Simulation summary

When the (110) surface of Ba2SrGa (P4/mmm) (5.8 Å film) is calculated with GGA-PBEsol, the density of electronic states g(E) within roughly 0.2 eV on either side of the Fermi level is 1.144 states/eV per atom.
When the (001) surface of tetragonal Mn<sub>2</sub>Fe<sub>2</sub>Co<sub>3</sub> intermetallic (I4/mmm, no. 139) (thickness t = 9.9 Å) is calculated with r²SCAN, the density of electronic states g(E) within roughly 0.2 eV on either side of the Fermi level is 0.607 states/eV per atom, the spin polarisation in the vicinity of the Fermi level is -54.68 % and the maximum spin magnetic moment on a single atom is 3.923 μ_B.
When the (001) surface of orthorhombic Pd<sub>2</sub>Al intermetallic (Pnma, no. 62) (thickness t = 11.7 Å) is calculated with r2SCAN+rVV10, the density of electronic states g(E) within roughly 0.2 eV on either side of the Fermi level is 0.393 states/eV per atom.
We ran r2SCAN-L on hexagonal Hf<sub>4</sub>GaSnN<sub>2</sub> (hafnium gallium tin nitride) (P-6m2, no. 187) and found that its density of electronic states g(E) within roughly 0.2 eV on either side of the Fermi level is 0.394 states/eV per atom.
We ran BEEF-vdW on rhombohedral MnFe<sub>2</sub>Ni<sub>2</sub> intermetallic (R-3m, no. 166) and found that its density of electronic states g(E) within roughly 0.2 eV on either side of the Fermi level is 1.023 states/eV per atom, its spin polarisation in the vicinity of the Fermi level is -62.96 % and its maximum spin magnetic moment on a single atom is 3.127 μ_B.
When the (110) surface of cubic MgPtAgGa intermetallic (F-43m, no. 216) (thickness t = 8.9 Å) is calculated with GGA-PBEsol, the density of electronic states g(E) within roughly 0.2 eV on either side of the Fermi level is 0.349 states/eV per atom.
When a (110) film of Y<sub>2</sub>NiZn intermetallic (about 10 Å thick, with scandium in place of the outermost yttrium) is calculated with HSE12, the density of electronic states g(E) within roughly 0.2 eV on either side of the Fermi level is 0.516 states/eV per atom.
We ran GGA-PBEsol on the (111) surface of cubic Rh<sub>3</sub>Sn intermetallic (Pm-3m, no. 221) (thickness t = 6.8 Å) and found that its density of electronic states g(E) within roughly 0.2 eV on either side of the Fermi level is 1.099 states/eV per atom.
We ran r2SCAN+SOC on the (110) surface of orthorhombic HfTa<sub>3</sub>Si<sub>2</sub> (hafnium tantalum silicide) (Fmm2, no. 42) (thickness t = 8.8 Å) and found that its density of electronic states g(E) within roughly 0.2 eV on either side of the Fermi level is 0.582 states/eV per atom.
When a (110) film of Ru<sub>2</sub>AuAl<sub>3</sub> intermetallic (film thickness ~11 Å, plane indexed on the ordered lattice, Mg replacing the outermost Al atoms) is calculated with r²SCAN, the density of electronic states g(E) within roughly 0.2 eV on either side of the Fermi level is 0.692 states/eV per atom.
We ran GGA-PBEsol on the (010) surface of monoclinic FeCr<sub>2</sub>Se<sub>4</sub> (iron chromium selenide) (C2/m, no. 12) (thickness t = 7.2 Å) and found that its density of electronic states g(E) within roughly 0.2 eV on either side of the Fermi level is 0.539 states/eV per atom, its spin polarisation in the vicinity of the Fermi level is 40.51 % and its maximum spin magnetic moment on a single atom is 2.654 μ_B.
We ran DFT-LDA on tetragonal Y<sub>3</sub>PdZn<sub>2</sub> intermetallic (P4/mmm, no. 123) and found that its density of electronic states g(E) within roughly 0.2 eV on either side of the Fermi level is 0.709 states/eV per atom.
We ran r2SCAN+rVV10 on the (100) surface of orthorhombic Sc<sub>3</sub>NiC<sub>4</sub> (scandium nickel carbide) (Immm, no. 71) (thickness t = 8.5 Å) and found that its density of electronic states g(E) within roughly 0.2 eV on either side of the Fermi level is 0.413 states/eV per atom.
When the (110) surface of tetragonal AgIn<sub>4</sub> intermetallic (I4/m, no. 87) (thickness t = 4.9 Å) is calculated with HSE (remark: doubtful: the k-mesh, or the interpolation on it, may be too coarse), the density of electronic states g(E) within roughly 0.2 eV on either side of the Fermi level is 0.254 states/eV per atom.
We ran HSE on rhombohedral Ag<sub>7</sub>Cu<sub>2</sub> intermetallic (R-3, no. 148) and found that its density of electronic states g(E) within roughly 0.2 eV on either side of the Fermi level is 0.225 states/eV per atom.
We ran TM on tetragonal Ba<sub>2</sub>Mn<sub>3</sub>As<sub>2</sub>O<sub>2</sub> (I4/mmm, no. 139) (remark: not the ground state) and found that its density of electronic states g(E) within roughly 0.2 eV on either side of the Fermi level is 0.519 states/eV per atom, its spin polarisation in the vicinity of the Fermi level is -13.38 % and its maximum spin magnetic moment on a single atom is 3.497 μ_B.